{"compound": "2H-tungsten(IV) selenide", "system": "complex formed by chlorine replacing selenium and oxygen replacing selenium, 2H polytype, at the measured lattice, charge 0, Cs symmetry, local vibrational mode: the 2nd highest of 4", "method": "r2SCAN meta-GGA", "isotopic shift in harmonic frequency when the defect's ¹⁶O is replaced by ¹⁸O [cm-1]": -27.4}
{"compound": "rock salt lead monoselenide", "space_group": "Fm3̄m", "system": "interstitial argon atom", "method": "HSE06 hybrid DFT", "nearest-neighbour Ar–Pb distance, charge state 0 [angstrom]": 3.01}
{"compound": "amorphous InGaZnO_x (In/Ga/Zn molar ratio 5/1/3)", "system": "Zn atom (neighbours O at 1.90, 1.94, 1.99 and 2.04 Å; nearest metal Zn at 3.08 Å; 2.09 Å from the defect) at an O vacancy (charge +2; the missing O was bonded to 3 In and 1 Zn; nearest metals Zn at 2.1 Å, In at 2.5 Å, In at 2.6 Å, In at 2.8 Å and Zn at 3.1 Å)", "method": "LAK ΔSCF on r2SCAN geometries", "remark": "not checked against measurements; a learned potential made the glass; includes a lasting rearrangement of the glass; without the cell's charged background, about 0.2 eV higher per unit of positive charge", "core-electron binding energy shift ΔCEBE of Zn 2p from the Zn mean in the defect-free film [eV]": -0.63}
{"compound": "gaseous Hf(SH)3", "system": "name: tris(sulfanyl)hafnium", "method": "G0W0@ωB97X-D3(BJ)//ωB97X-D3(BJ)", "remark": "not checked against measurements", "binding energy of occupied level 1, counted from the highest, with levels of like energy grouped [eV]": 7.4, "binding energy of occupied level 2, counted from the highest, with levels of like energy grouped [eV]": 10.3, "binding energy of occupied level 3, counted from the highest, with levels of like energy grouped [eV]": 11.0, "binding energy of occupied level 4, counted from the highest, with levels of like energy grouped [eV]": 12.0, "binding energy of occupied level 5, counted from the highest, with levels of like energy grouped [eV]": 14.2, "binding energy of occupied level 6, counted from the highest, with levels of like energy grouped [eV]": 22.1}
{"compound": "F/NH-terminated β-Si₃N₄(0001) (6.0 F/nm², 6.0 NH/nm²)", "system": "etch step H(g) → H (on the site's own Si), with the surface's N-Si parted (the first reaction of H• near the Si-N back bond (to *NH) of (*N)2(*NH)SiF), 1.50 nm² surface cell", "method": "HSE06-D3(BJ)//r2SCAN+rVV10 with a CCSD(T) cluster correction", "remark": "this method missed its lab check on barriers; a lower path may exist; another bond may react more easily; semilocal DFT tends to lower or remove radicals' barriers; the saddle may be that of another motion", "forward barrier from the adsorbed state [eV]": 1.85, "transition-state energy relative to the separated reactants [eV]": 1.83, "reverse activation energy [eV]": 0.42, "overall energy barrier (largest rise from any state to a later one) [eV]": 1.85}
{"compound": "gas-phase oxidative addition of CH₄ to CoCl₂ to form CoH(CH₃)Cl₂", "method": "PBE0-D3(BJ)//ωB97X-D3(BJ)", "remark": "the same calculation in ωB97M-V missed its lab check on transition metals' reaction enthalpies; spin-contaminated; a species has a lower, rearranged form", "ΔH_rxn at 298 K [kJ mol⁻¹]": 214.9}
{"compound": "surface step CH₃C(O)CHCCCH* + O* → CH₂C(O)CHCCCH* + OH* on the (100) face of rhodium", "method": "harmonic transition-state theory on rev-vdW-DF2", "remark": "this method missed its lab check on barriers", "log10(kf/s⁻¹) at 200 °C, per site at unit coverages": 4.3, "log10(kf/s⁻¹) at 300 °C, per site at unit coverages": 5.7, "log10(kf/s⁻¹) at 400 °C, per site at unit coverages": 6.6, "log10 of the reverse rate constant in s⁻¹ at 300 °C, per site at unit coverages": 4.6}
{"compound": "amorphous indium zinc oxide with an atomic In:Zn ratio of 5:1", "system": "In atom (bonded to 7 O; 3.64 Å from the defect) at an O vacancy holding one H (charge +1; as H on metal; the missing O was bonded to 3 In and 1 Zn; nearest metals In at 2.1 Å, In at 2.2 Å, In at 2.6 Å, Zn at 3.3 Å and In at 3.4 Å)", "method": "r2SCAN meta-GGA", "remark": "such values missed their lab check, which had only other elements; a learned potential made the glass", "¹¹⁵In quadrupole coupling C_Q (eQV_zz/h) [MHz]": 187, "EFG asymmetry parameter η": 0.71}